DFT results

ZrSn$_{2}$ (P6$_{2}$22, hexagonal) | r²SCAN | N(E$_{F}$): 0.43 per eV per atom
CaTi$_{2}$Al$_{20}$ (Fd-3m, cubic) | r²SCAN | N(E$_{F}$): 0.30 per eV per atom
Sr$_{2}$Ge$_{3}$ (Cmcm, orthorhombic) | r²SCAN | N(E$_{F}$): 0.43 per eV per atom
strontium subnitride (P-3m1, trigonal) | r²SCAN+rVV10 | N(E$_{F}$): 0.28 per eV per atom